Simulation summary

Q: What does r2SCAN meta-GGA give for Al5O12Sc3 (Ia-3d)?
A: The formation energy is -3.49 eV atom⁻¹.

Task: estimate the r2SCAN meta-GGA result for Ir2Sn5Zn3 (P21).
Answer: formation energy -0.12 eV atom⁻¹

Task: estimate the r2SCAN meta-GGA result for CZr9 (P-3m1).
Answer: formation energy -0.20 eV atom⁻¹

Q: What does r2SCAN meta-GGA give for Co4PtRh5 (Amm2)?
A: The formation energy is -0.01 eV atom⁻¹.